Computed values

Measurements on unstrained BaTiO3 (Pm-3m) find a band gap of 3.41 eV (thermal gap from high-temperature equilibrium conductivity (above 600 C), conductivity minimum vs PO2). According to GW (G0W0@PBEsol), cubic BaTiO3 (-2% isotropic strain within the (111) plane) has a calculated bandgap of 3.13 eV.
According to PBE, BaPb3Al2Bi2O12 in I4mm has a calculated bandgap of 0.00 eV.
According to PBEsol, HfTiV2O8 in Pm (+2.4% isotropic strain within the (010) plane) (remark: doubtful: the gap is so narrow that the bands may be crossed or inverted) has a calculated bandgap of 0.08 eV.
According to PBE, ScCu2 in I4/mmm (+0.8% isotropic strain within the (001) plane) has a calculated bandgap of 0.00 eV.
According to PBEsol, Mn5CdTe in P4/mmm has a calculated bandgap of 0.00 eV.
According to HSEsol, In3GaTe4 in I-42m has a calculated bandgap of 0.00 eV.
In experiments on CdO (Fm-3m), the optical gap is 2.29 eV (polycrystal, direct, Burstein-shifted, electron concentration 0.9 to 1.6e20 cm-3, photocurrent quantum yield spectra). According to PBE, CdO in Fm-3m has a calculated bandgap of 0.00 eV.
According to HSE06@PBE, LiAgCO3 in P1 (P1 ordering, 50% unlike pairs) has a calculated bandgap of 3.14 eV.